formula	system	theory	remark	result
the gas-phase dissociative ionization e⁻ + VO(OMe)2 → V(OMe)2⁺ + O + 2 e⁻	-	PBE0-D3(BJ)//ωB97X-D3(BJ)	not checked against measurements	0 K thermochemical threshold energy 12.79 eV
TiN(100) (clean surface)	bis(ethylbenzene)molybdenum adsorbed on a full inhibitor layer of butylphosphonic acid (bound by BuPO3H2 → PC4H10O3* + ½ H2; 5.6 per nm²), A = 1.78 nm², P = 10 Pa	transition-state theory on r2SCAN+rVV10	not checked against measurements; with estimated vibrations	log₁₀ of the equilibrium fractional surface coverage of the undissociated molecule at 250 °C, reactions excluded -10.5